## amorphous GaZnO_x (Ga/Zn = 1/5), Zn atom (neighbours O at 2.00 and 2.08 Å; H at 1.72 Å; nearest metal Zn at 2.65 Å; 1.62 Å from the defect) at an O vacancy holding one H (charge -1; as H on metal; the missing O was bonded to 4 Zn; nearest metals Zn at 1.6 Å, Zn at 1.8 Å, Zn at 1.8 Å, Zn at 2.5 Å and Zn at 3.4 Å)
r²SCAN ΔSCF results
remark: not checked against measurements; a learned potential made the glass; metals trap two of the electrons, and in HSE06 such forms are almost never as stable as charge +1; without the cell's charged background, about 0.2 eV higher per unit of positive charge
Zn 2p chemical shift in binding energy, referenced to the average of all Zn sites in the defect-free film: 0.23 eV

## amorphous InZnO_x (In/Zn = 1/5), Zn atom (with a share of the trapped electrons; neighbours O at 1.90, 2.10 and 2.14 Å; nearest metal Zn at 2.44 Å; 2.01 Å from the defect) at an O vacancy (charge 0; the missing O was bonded to 1 In and 3 Zn; nearest metals Zn at 1.5 Å, Zn at 2.0 Å, Zn at 2.4 Å, In at 2.5 Å and Zn at 3.1 Å)
LAK ΔSCF on r²SCAN geometries results
remark: not checked against measurements; a learned potential made the glass
Zn 2p chemical shift in binding energy, referenced to the average of all Zn sites in the defect-free film: -0.06 eV

## amorphous In-Ga-Zn oxide (In:Ga:Zn = 1:3:6), metal with a share of the trapped electrons at interstitial H (charge -1; with two electrons trapped on metals)
HSE06 ΔSCF on r²SCAN geometries results
remark: not checked against measurements; a learned potential made the glass; without the cell's charged background, about 0.2 eV higher per unit of positive charge; some sites may ionize in a larger cell; most sites include a lasting rearrangement of the glass; most sites are probably less stable than at charge +1
Zn 2p BE shift vs. the defect-free film's Zn mean (lowest of 29 Zn sites): -1.30 eV
ΔBE(Zn 2p) relative to the Zn mean in the defect-free film (max of 29 Zn sites): 0.41 eV

## amorphous 2:1:3 indium-gallium-zinc oxide, Zn atom (neighbours O at 1.91, 1.92 and 2.09 Å; H at 1.67 Å; nearest metal Zn at 2.69 Å; 1.67 Å from the defect) at interstitial H (charge -1; as H on metal; nearest metals Zn at 1.7 Å, Zn at 1.7 Å, Zn at 2.5 Å, Zn at 2.7 Å and In at 3.0 Å)
LAK ΔSCF on r²SCAN geometries results
remark: not checked against measurements; a learned potential made the glass; usually not the lowest form at this charge; includes a lasting rearrangement of the glass; without the cell's charged background, about 0.2 eV higher per unit of positive charge
Zn 2p chemical shift in binding energy, referenced to the average of all Zn sites in the defect-free film: 0.21 eV

## amorphous GaZnO_x (Ga/Zn = 1/2), Zn atom (with a share of the trapped electrons; neighbours O at 1.90, 1.97 and 2.20 Å; nearest metal Zn at 2.37 Å; 2.38 Å from the defect) at interstitial H (charge -1; as a hydroxyl; nearest metals Zn at 2.4 Å, Zn at 2.4 Å, Ga at 2.5 Å, Zn at 2.9 Å and Zn at 3.1 Å)
LAK ΔSCF on r²SCAN geometries results
remark: not checked against measurements; a learned potential made the glass; metals trap two of the electrons, and in HSE06 such forms are almost never as stable as charge +1; includes a lasting rearrangement of the glass; without the cell's charged background, about 0.2 eV higher per unit of positive charge
Zn 2p chemical shift in binding energy, referenced to the average of all Zn sites in the defect-free film: -0.16 eV

## amorphous GaZnO_x (Ga/Zn = 1/1), Zn atom (neighbours O at 1.89, 2.02, 2.06 and 2.15 Å; nearest metal Ga at 2.80 Å; 2.44 Å from the defect) at interstitial H (charge +1; as a hydroxyl; nearest metals Zn at 2.4 Å, Zn at 2.5 Å, Zn at 2.5 Å, Ga at 3.0 Å and Zn at 3.0 Å)
HSE06 ΔSCF on r²SCAN geometries results
remark: not checked against measurements; a learned potential made the glass; without the cell's charged background, about 0.2 eV higher per unit of positive charge
Zn 2p chemical shift in binding energy, referenced to the average of all Zn sites in the defect-free film: 0.58 eV

## amorphous In-Zn oxide (In:Zn = 1:2), Zn atom (neighbours O at 1.87, 1.88 and 1.93 Å; nearest metal Zn at 2.88 Å; 2.32 Å from the defect) at an O vacancy (charge +2; the missing O was bonded to 4 Zn; nearest metals Zn at 2.0 Å, Zn at 2.1 Å, Zn at 2.3 Å, Zn at 2.5 Å and Zn at 3.5 Å)
HSE06 ΔSCF on r²SCAN geometries results
remark: not checked against measurements; a learned potential made the glass; includes a lasting rearrangement of the glass; without the cell's charged background, about 0.2 eV higher per unit of positive charge
Zn 2p chemical shift in binding energy, referenced to the average of all Zn sites in the defect-free film: 0.92 eV

## amorphous In-Zn oxide (In:Zn = 2:1), Zn atom (neighbours O at 1.91, 2.03 and 2.05 Å; H at 1.67 Å; nearest metal Zn at 2.84 Å; 1.67 Å from the defect) at interstitial H (charge -1; as H on metal; nearest metals Zn at 1.7 Å, In at 2.1 Å, In at 3.0 Å, Zn at 3.3 Å and In at 3.9 Å)
r²SCAN ΔSCF results
remark: not checked against measurements; a learned potential made the glass; usually not the lowest form at this charge; without the cell's charged background, about 0.2 eV higher per unit of positive charge
Zn 2p chemical shift in binding energy, referenced to the average of all Zn sites in the defect-free film: -0.05 eV

## amorphous InZnO_x (In/Zn = 1/3), Zn atom (with a share of the trapped electrons; neighbours O at 1.98, 2.06 and 2.15 Å; nearest metal Zn at 2.44 Å; 1.75 Å from the defect) at an O vacancy with one H 3.7 Å away (charge -1; as H on metal; the missing O was bonded to 4 Zn; the metals nearest to the vacant site are Zn at 1.3 Å, Zn at 1.7 Å, Zn at 1.7 Å, Zn at 2.8 Å and In at 3.3 Å)
HSE06 ΔSCF on r²SCAN geometries results
remark: not checked against measurements; a learned potential made the glass; it may ionize in a larger cell; metals trap two of the electrons, and in HSE06 such forms are almost never as stable as charge +1; includes a lasting rearrangement of the glass; without the cell's charged background, about 0.2 eV higher per unit of positive charge
Zn 2p chemical shift in binding energy, referenced to the average of all Zn sites in the defect-free film: -0.41 eV

## amorphous In-Ga-Zn oxide (In:Ga:Zn = 3:2:1), Zn atom (neighbours O at 2.03, 2.05, 2.07, 2.29 and 2.31 Å; H at 1.69 Å; nearest metal Zn at 2.77 Å; 1.69 Å from the defect) at an O vacancy holding one H (charge -1; as H on metal; the missing O was bonded to 1 In, 2 Ga and 1 Zn; nearest metals Ga at 1.8 Å, In at 1.9 Å, Ga at 2.3 Å, Zn at 2.3 Å and Ga at 3.5 Å)
LAK ΔSCF on r²SCAN geometries results
remark: not checked against measurements; a learned potential made the glass; metals trap two of the electrons, and in HSE06 such forms are almost never as stable as charge +1; without the cell's charged background, about 0.2 eV higher per unit of positive charge
Zn 2p chemical shift in binding energy, referenced to the average of all Zn sites in the defect-free film: -0.12 eV

## amorphous 1:3:2 indium-gallium-zinc oxide, Zn atom (with a share of the trapped electrons; neighbours O at 1.93, 1.98 and 2.05 Å; nearest metal In at 2.56 Å; 2.19 Å from the defect) at an O vacancy holding one H (charge -1; as H on metal; the missing O was bonded to 2 In, 1 Ga and 1 Zn; nearest metals Ga at 2.1 Å, In at 2.2 Å, Zn at 2.2 Å, In at 2.4 Å and Zn at 3.2 Å)
LAK ΔSCF on r²SCAN geometries results
remark: not checked against measurements; a learned potential made the glass; it may ionize in a larger cell; metals trap two of the electrons, and in HSE06 such forms are almost never as stable as charge +1; without the cell's charged background, about 0.2 eV higher per unit of positive charge
Zn 2p chemical shift in binding energy, referenced to the average of all Zn sites in the defect-free film: -0.73 eV

## amorphous 2:3:1 indium-gallium-zinc oxide, Zn atom (with a share of the trapped electrons; neighbours O at 1.92, 1.93 and 1.98 Å; nearest metal Ga at 2.32 Å; 4.32 Å from the defect) at interstitial H (charge -1; as a hydroxyl; nearest metals In at 2.6 Å, Ga at 2.8 Å, In at 2.9 Å, Ga at 3.0 Å and In at 3.1 Å)
HSE06 ΔSCF on r²SCAN geometries results
remark: not checked against measurements; a learned potential made the glass; metals trap two of the electrons, and in HSE06 such forms are almost never as stable as charge +1; includes a lasting rearrangement of the glass; without the cell's charged background, about 0.2 eV higher per unit of positive charge
Zn 2p chemical shift in binding energy, referenced to the average of all Zn sites in the defect-free film: -0.74 eV

## amorphous 2:1:2 indium-gallium-zinc oxide, Zn atom (neighbours O at 1.93, 1.94 and 1.97 Å; H at 1.63 Å; nearest metal Zn at 3.06 Å; 1.63 Å from the defect) at interstitial H (charge -1; as H on metal; nearest metals Zn at 1.6 Å, In at 1.9 Å, Ga at 3.4 Å, Zn at 3.5 Å and Zn at 3.5 Å)
LAK ΔSCF on r²SCAN geometries results
remark: not checked against measurements; a learned potential made the glass; usually not the lowest form at this charge; without the cell's charged background, about 0.2 eV higher per unit of positive charge
Zn 2p chemical shift in binding energy, referenced to the average of all Zn sites in the defect-free film: 0.24 eV

## amorphous 5:1:3 indium-gallium-zinc oxide, random atom, defect-free
LAK ΔSCF on r²SCAN geometries results
remark: not checked against measurements; a learned potential made the glass
XPS binding-energy shift of Zn 2p from the zinc average in the defect-free film (highest value among 12 sites): 0.58 eV
1σ scatter in ΔEB(Zn 2p) over 12 sites: 0.25 eV
Zn 2p BE shift vs. the defect-free film's Zn mean (average of the 9 sites with 4 O as bonded neighbors): -0.05 eV
Zn 2p BE shift vs. the defect-free film's Zn mean (average of the 3 sites with 5 O as bonded neighbors): -0.10 eV

## cubic In₂O₃, nearest-neighbor Zr_{In}–Zn_{In} pair, charge 0, on the In site with 6 O at 2.18 Å and the In site with 6 O at 2.13 to 2.23 Å, atom: Zn with 6 O at 2.10 to 2.33 Å, part of the defect
HSE06 ΔSCF on r²SCAN geometries results
remark: such values missed their lab check, which had only other elements
Zn 2p core-level binding energy shift relative to substitutional Zn on the In site in charge state -1: 0.52 eV

## sapphire (Al₂O₃), nearest-neighbor Zn_{Al}–Y_{Al} pair, charge -1, atom: Zn with 6 O at 1.91 to 2.24 Å, part of the defect
HSE06 ΔSCF on r²SCAN geometries results
remark: such values missed their lab check, which had only other elements
Zn 2p core-level binding energy shift relative to substitutional Zn on the Al site in charge state -1: 0.13 eV

## w-AlN, nearest-neighbor Zn_{Al}–Hf_{Al} pair, charge 0, atom: Zn with 4 N at 2.01 to 2.06 Å, part of the defect
PBEsol ΔSCF on r²SCAN geometries results
remark: such values missed their lab check, which had only other elements
Zn 2p core-level binding energy shift relative to substitutional Zn on the Al site in charge state -1: 0.61 eV

## amorphous 3:1:2 indium-gallium-zinc oxide, Zn atom (neighbours O at 1.91, 1.95 and 2.07 Å; H at 1.65 Å; nearest metal Zn at 2.72 Å; 1.65 Å from the defect) at an O vacancy with one H 2.8 Å away (charge -1; as H on metal; the missing O was bonded to 2 In, 1 Ga and 1 Zn; the metals nearest to the vacant site are In at 1.5 Å, In at 2.1 Å, Zn at 2.2 Å, Ga at 2.2 Å and Ga at 3.4 Å)
LAK ΔSCF on r²SCAN geometries results
remark: not checked against measurements; a learned potential made the glass; metals trap two of the electrons, and in HSE06 such forms are almost never as stable as charge +1; without the cell's charged background, about 0.2 eV higher per unit of positive charge
Zn 2p chemical shift in binding energy, referenced to the average of all Zn sites in the defect-free film: -0.48 eV

## amorphous 1:1:2 indium-gallium-zinc oxide, Zn atom (with a share of the trapped electrons; neighbours O at 1.94, 2.05 and 2.23 Å; nearest metal In at 2.68 Å; 1.95 Å from the defect) at an O vacancy with one H 4.8 Å away (charge -1; as H on metal; the missing O was bonded to 1 In and 2 Zn; the metals nearest to the vacant site are In at 1.4 Å, Zn at 2.0 Å, Zn at 2.5 Å, Zn at 3.1 Å and Zn at 3.3 Å)
r²SCAN ΔSCF results
remark: not checked against measurements; a learned potential made the glass; metals trap two of the electrons, and in HSE06 such forms are almost never as stable as charge +1; without the cell's charged background, about 0.2 eV higher per unit of positive charge
Zn 2p chemical shift in binding energy, referenced to the average of all Zn sites in the defect-free film: 0.06 eV

## zinc-blende ZnS (space group F-43m), vacancy of S next to a vacancy of Zn, charge -2, atom: Zn with 4 S at 2.26 to 2.38 Å, 3.7 Å from the defect
PBEsol ΔSCF on r²SCAN geometries results
remark: such values missed their lab check, which had only other elements
Zn 2p XPS chemical shift relative to the defect-free host: -0.87 eV

## amorphous InGaZnO₄ with a low mass density of 4.75 g cm⁻³, Zn atom (neighbours O at 1.86, 1.93 and 1.96 Å; nearest metal In at 2.98 Å; 3.28 Å from the defect) at interstitial H (charge +1; as a hydroxyl; nearest metals Ga at 2.4 Å, Zn at 2.6 Å, In at 2.7 Å, Ga at 3.2 Å and Zn at 3.3 Å)
HSE06 ΔSCF on r²SCAN geometries results
remark: not checked against measurements; a learned potential made the glass; includes a lasting rearrangement of the glass; without the cell's charged background, about 0.2 eV higher per unit of positive charge
Zn 2p chemical shift in binding energy, referenced to the average of all Zn sites in the defect-free film: 0.62 eV

## amorphous 3:1:1 indium-gallium-zinc oxide, Zn atom (neighbours O at 1.92, 1.93 and 1.98 Å; H at 1.75 Å; nearest metal Ga at 2.96 Å; 1.75 Å from the defect) at an O vacancy holding two H (charge 0; as two H on metals; the missing O was bonded to 4 In; nearest metals In at 2.1 Å, In at 2.2 Å, In at 2.4 Å, In at 2.6 Å and In at 3.8 Å)
LAK ΔSCF on r²SCAN geometries results
remark: not checked against measurements; a learned potential made the glass; the structure isn't a minimum in HSE06
Zn 2p chemical shift in binding energy, referenced to the average of all Zn sites in the defect-free film: 0.02 eV

## amorphous InZnO_x (In/Zn = 1/1), Zn atom (with a share of the trapped electrons; neighbours O at 1.98, 1.98 and 2.12 Å; nearest metal Zn at 2.50 Å; 2.16 Å from the defect) at an O vacancy holding one H (charge -1; as H on metal; the missing O was bonded to 1 In and 3 Zn; nearest metals Zn at 2.2 Å, Zn at 2.2 Å, Zn at 2.2 Å, In at 2.3 Å and Zn at 2.7 Å)
HSE06 ΔSCF on r²SCAN geometries results
remark: not checked against measurements; a learned potential made the glass; it may ionize in a larger cell; metals trap two of the electrons, and in HSE06 such forms are almost never as stable as charge +1; without the cell's charged background, about 0.2 eV higher per unit of positive charge
Zn 2p chemical shift in binding energy, referenced to the average of all Zn sites in the defect-free film: 0.15 eV

## amorphous 1:4:1 indium-gallium-zinc oxide, Zn atom (with a share of the trapped electrons; neighbours O at 1.98 and 2.07 Å; nearest metal Ga at 2.47 Å; 1.25 Å from the defect) at an O vacancy (charge 0; the missing O was bonded to 2 Ga and 1 Zn; nearest metals Zn at 1.3 Å, Ga at 1.5 Å, Ga at 2.9 Å, Ga at 3.2 Å and Ga at 3.3 Å)
HSE06 ΔSCF on r²SCAN geometries results
remark: not checked against measurements; a learned potential made the glass
Zn 2p chemical shift in binding energy, referenced to the average of all Zn sites in the defect-free film: 0.47 eV

## amorphous GaZnO_x (Ga/Zn = 2/1), Zn atom (with a share of the trapped electrons; neighbours O at 1.91, 1.93 and 2.45 Å; nearest metal Ga at 2.39 Å; 2.9 Å from the defect) at interstitial H (charge -1; as a hydroxyl; nearest metals Ga at 2.5 Å, Zn at 2.6 Å, Ga at 2.7 Å, Zn at 2.7 Å and Zn at 2.9 Å)
HSE06 ΔSCF on r²SCAN geometries results
remark: not checked against measurements; a learned potential made the glass; metals trap two of the electrons; includes a lasting rearrangement of the glass; without the cell's charged background, about 0.2 eV higher per unit of positive charge
Zn 2p chemical shift in binding energy, referenced to the average of all Zn sites in the defect-free film: -0.34 eV

## amorphous InGaZnO₄ capped with amorphous SiO₂, Zn atom (bonded to 4 O at 1.88 to 2.08 Å; 2.0 Å from the defect's centre; 1.1 Å into the amorphous InGaZnO4 from the interface) at an O vacancy (charge +2; 2.2 Å into the amorphous InGaZnO4 from the interface) in a stack
r²SCAN ΔSCF on HSE06 geometries results
remark: atoms' shifts narrowly missed their lab check; one small model of the interface; includes a wider rearrangement of the stack; an unsure alignment; the defect has rebonded away from its first site
Zn 2p XPS peak shift toward higher binding energy from the average position inside the amorphous InGaZnO₄ before the defect is introduced: -0.02 eV

## amorphous 1:1:4 indium-gallium-zinc oxide, Zn atom (neighbours O at 1.89, 1.90 and 1.91 Å; nearest metal Ga at 3.16 Å; 2.19 Å from the defect) at an O vacancy (charge +2; the missing O was bonded to 2 In and 2 Zn; nearest metals Zn at 2.2 Å, Zn at 2.2 Å, Ga at 2.7 Å, In at 2.8 Å and In at 2.9 Å)
LAK ΔSCF on r²SCAN geometries results
remark: not checked against measurements; a learned potential made the glass; without the cell's charged background, about 0.2 eV higher per unit of positive charge
Zn 2p chemical shift in binding energy, referenced to the average of all Zn sites in the defect-free film: 0.67 eV